orthorhombic CdHf2Mg2Zn3 in Fmmm; BLYP (remark: doubtful: it includes the strain energy of another functional's geometry); energy of mixing from MgHfZn2 and MgHfCd2 in the P4/mmm structure: 23.40 meV/atom
orthorhombic CdHfMgZn in Pmmm; HSE06 (remark: doubtful: it includes the strain energy of another functional's geometry); energy of mixing from MgHfZn2 and MgHfCd2 in the P4/mmm structure: 25.07 meV/atom